## MgZn₃(CO₃)₄ [R3̄]
r2SCAN meta-GGA results
volume: 9.3 Å³ per atom

## La₆Ag₃Au [P2₁/m]
r2SCAN meta-GGA results
volume: 29.8 Å³ per atom

## C15H9BrClN2O3Re [P-1]
r²SCAN+rVV10 results
volume: 12.0 Å³ per atom

## Ta₂PdS₅ [Cmcm]
r²SCAN+rVV10 results
volume: 20.6 Å³ per atom

## Zr₂AgC [Cmcm]
r2SCAN meta-GGA results
volume: 16.9 Å³ per atom

## La₂GdSbO₇ [Imma]
r2SCAN meta-GGA results
volume: 14.8 Å³ per atom

## CoIrPt6 [I4/mmm]
r2SCAN meta-GGA results
volume: 14.7 Å³ per atom

## C₁₈H₁₄N₄OS [P2₁]
r²SCAN+rVV10 results
volume: 9.8 Å³ per atom